Simulation summary

According to DFT-r2SCAN, UAgSmO5 (space group R3m) has a formation energy from the elements of -2.84 eV per atom. At the r²SCAN+rVV10 level, TiP3N6 (space group P2_1/c) shows a formation energy from the elements of -0.74 eV per atom. At the r²SCAN+rVV10 level, PtRuP4 (space group P2_1) shows a formation energy from the elements of -0.67 eV per atom. At the DFT-r2SCAN level, ZrB8 (space group P-1) shows a formation energy from the elements of -0.26 eV per atom.